Computed values

PBE predicts that Zn$_{2}$HfSnO$_{6}$ (R3) has an average electron effective mass of 0.28 m₀.